Computed values

We ran r²SCAN on a Ga atom (bonded to 4 O; 2.48 Å from the defect) at an O vacancy (charge +2; the missing O was bonded to 1 In, 1 Ga and 1 Zn; nearest metals Zn at 2.0 Å, In at 2.3 Å, Ga at 2.5 Å, Zn at 3.1 Å and In at 3.3 Å) in melt-quenched amorphous InGaZnO<sub>4</sub> (quench rate 270 K/ps) (remark: such values missed their lab check; a learned potential made the glass) and found that its C_Q (e²qQ/h) of ⁷¹Ga is -21.9 MHz and its quadrupolar asymmetry is 0.88.